Task: estimate the r²SCAN-D4//PBE0-D3(BJ) result for gaseous [Mo(OEt)5]2 (remark: a ground state's spin is unsure).
Answer: energy of the broken-symmetry singlet relative to the triplet -1.1 kJ/mol

Q: What does ωB97M-V//PBE0-D3(BJ) give for gaseous TaI3?
A: The energy of the broken-symmetry singlet relative to the triplet is 11.9 kJ/mol.

Q: What does ωB97M-V//PBE0-D3(BJ) give for gaseous ZrI2 (remark: a ground state's spin is unsure)?
A: The energy of the broken-symmetry singlet relative to the triplet is 8.4 kJ/mol.

Q: What does PBE0-D3(BJ) give for gaseous Ru(dmae)2 (dmae: 2-dimethylaminoethoxo) (remark: a ground state's spin is unsure)?
A: The energy of the broken-symmetry singlet relative to the triplet is 10.8 kJ/mol.

Q: What does r²SCAN-D4//PBE0-D3(BJ) give for gaseous NiCl2(SMe2)?
A: The energy of the broken-symmetry singlet relative to the triplet is 33.5 kJ/mol.

Q: What does ωB97M(2)//PBE0-D3(BJ) give for gaseous Ni(nacnac)2 (nacnac: N,N'-dimethyl-2,4-pentanediiminato)?
A: The energy of the broken-symmetry singlet relative to the triplet is 5.7 kJ/mol.

Task: estimate the ωB97M(2)//PBE0-D3(BJ) result for gaseous WOI2.
Answer: energy of the broken-symmetry singlet relative to the triplet 15.8 kJ/mol

Task: estimate the ωB97M-V//PBE0-D3(BJ) result for gaseous [V(CF3)4]2 (remark: a ground state's spin is unsure).
Answer: energy of the broken-symmetry singlet relative to the triplet 0.1 kJ/mol

Q: What does ωB97M-V//PBE0-D3(BJ) give for gaseous WHCl3?
A: The energy of the broken-symmetry singlet relative to the triplet is 34.2 kJ/mol.

Task: estimate the ωB97M(2)//PBE0-D3(BJ) result for gaseous RhCl (remark: spin-orbit coupling is treated only roughly).
Answer: energy of the broken-symmetry singlet relative to the triplet 26.7 kJ/mol

Task: estimate the PBE0-D3(BJ) result for gaseous Mo(OEt)4.
Answer: energy of the broken-symmetry singlet relative to the triplet 28.7 kJ/mol

Q: What does ωB97M-V//PBE0-D3(BJ) give for gaseous MoOF2?
A: The energy of the broken-symmetry singlet relative to the triplet is 24.6 kJ/mol.

Task: estimate the ωB97M(2)//PBE0-D3(BJ) result for gaseous IrF (remark: spin-orbit coupling is treated only roughly).
Answer: energy of the broken-symmetry singlet relative to the triplet 31.4 kJ/mol

Task: estimate the ωB97M-V//PBE0-D3(BJ) result for gaseous RuHF5 (remark: a species has a lower, rearranged form).
Answer: energy of the broken-symmetry singlet relative to the triplet 28.4 kJ/mol

Q: What does r²SCAN-D4//PBE0-D3(BJ) give for gaseous Ni(mmp)2 (mmp: 1-methoxy-2-methyl-2-propoxo)?
A: The energy of the broken-symmetry singlet relative to the triplet is 23.4 kJ/mol.

Task: estimate the ωB97M(2)//PBE0-D3(BJ) result for gaseous RhI (remark: spin-orbit coupling is treated only roughly).
Answer: energy of the broken-symmetry singlet relative to the triplet 30.9 kJ/mol

Task: estimate the ωB97M(2)//PBE0-D3(BJ) result for gaseous WBr4.
Answer: energy of the broken-symmetry singlet relative to the triplet 28.0 kJ/mol

Task: estimate the r²SCAN-D4//PBE0-D3(BJ) result for gaseous PtF4 (remark: spin-orbit coupling is treated only roughly).
Answer: energy of the broken-symmetry singlet relative to the triplet 18.9 kJ/mol

Q: What does ωB97M(2)//PBE0-D3(BJ) give for gaseous [MoEt5]2 (remark: a ground state's spin is unsure)?
A: The energy of the broken-symmetry singlet relative to the triplet is 0.0 kJ/mol.

Q: What does ωB97M(2)//PBE0-D3(BJ) give for gaseous NbF3 (remark: a ground state's spin is unsure)?
A: The energy of the broken-symmetry singlet relative to the triplet is 10.4 kJ/mol.

Task: estimate the ωB97M(2)//PBE0-D3(BJ) result for gaseous MoHCl3.
Answer: energy of the broken-symmetry singlet relative to the triplet 34.9 kJ/mol

Task: estimate the PBE0-D3(BJ) result for gaseous [MoF5]2 (remark: a ground state's spin is unsure).
Answer: energy of the broken-symmetry singlet relative to the triplet 0.4 kJ/mol

Task: estimate the ωB97M-V//PBE0-D3(BJ) result for gaseous Mo(OH)4.
Answer: energy of the broken-symmetry singlet relative to the triplet 25.7 kJ/mol

Task: estimate the r²SCAN-D4//PBE0-D3(BJ) result for gaseous Ni(hfac)2 (hfac: hexafluoroacetylacetonato) (remark: a ground state's spin is unsure).
Answer: energy of the broken-symmetry singlet relative to the triplet -15.6 kJ/mol